Calculated properties

Within TASK on r²SCAN+rVV10 geometries, MoSe₂ (2H polytype, P63/mmc) containing 3.2×10²⁰ Sb atoms per cm³ on 1% of its Se lattice sites (bulk layered crystal, periodic array of neutral dopants, at the undoped r2SCAN+rVV10 lattice, no spin-orbit coupling) (remark: not checked against measurements) is found to have an εv − εF for the undoped host with a jellium background at matched hole concentration of 0.190 eV.

one Ga atom on free-standing monolayer 1H-MoSe2 with O in place of one Se of the upper face (at the transition state for passing through) was studied in r²SCAN+rVV10, where its height above the mid-plane of the sheet equals -0.80 angstrom, its Bader charge of Ga equals 0.61 e, its Hirshfeld magnetic moment of Ga equals 0.06 Bohr magnetons, its net spin magnetization equals 1 Bohr magnetons, its minimum Ga–Se distance equals 2.26 angstrom and its minimum Ga–Mo distance equals 2.45 angstrom.